First-principles data

formula, space group, method, "bandgap difference (lowest direct − fundamental, DD-r2SCANH) [eV]"
orthorhombic La4Ga6O15, Ima2, DD-r2SCANH with spin-orbit coupling, 0.00
tetragonal Ba3TiO5, I4/mcm, DD-r2SCANH with spin-orbit coupling, 0.01
orthorhombic Cs2TeO4, Pnma, DD-r2SCANH with spin-orbit coupling, 0.00
pyrite-type MgTe2, -, DD-r2SCANH with spin-orbit coupling, 0.00
monoclinic Zn(N3)2, P21/c, DD-r2SCANH with spin-orbit coupling, 0.39
AuInSe2, Cc, DD-r2SCANH with spin-orbit coupling, 0.42
cubic BeO, F-43m, DD-r2SCANH, 0.83
half-Heusler TiPdSn, F-43m, DD-r2SCANH with spin-orbit coupling, 0.79